With PBEsol, we obtain for tetragonal Sn4NO [No. 109] a volumetric mass density of 6.439 g/cm^3, a mean distance to the closest neighbouring atom of 2.256 Å, an a of 9.188 Å, a unit cell dimension c of 6.169 Å and an average Sn-site bond length (3 nearest neighbors) of 2.491 Å. Calculations on tetragonal Co4CuSn5 [No. 123] with PBEsol yield a volumetric mass density of 9.460 g/cm^3, a mean distance to the closest neighbouring atom of 2.700 Å, an a of 3.086 Å, a unit cell dimension c of 16.45 Å and an average distance from the Sn site to the atoms in its nearest-neighbour shell of 2.810 Å. Calculations on tetragonal Pt4NiCuGa2 [No. 123] with r2SCAN yield a volumetric mass density of 15.63 g/cm^3, a mean distance to the closest neighbouring atom of 2.621 Å, an a of 4.417 Å, a unit cell dimension c of 5.674 Å and an average Pt-site bond length (14 nearest neighbors) of 2.798 Å. With r2SCAN, we obtain for Zr3Bi2Sb [Cmcm] a volumetric mass density of 9.075 g/cm^3, a mean distance to the closest neighbouring atom of 2.930 Å, an a of 3.849 Å, a unit cell dimension b of 10.72 Å, a unit cell dimension c of 14.43 Å and an average Zr-site bond length (9 nearest neighbors) of 3.170 Å.